Calculated properties

trigonal Sn2Si3C4Ge (P3m1, No. 156), +1% strain along the [11-20] axis, no transverse cell relaxation by hybrid DFT (HSE06) → calculated band gap 0.00 eV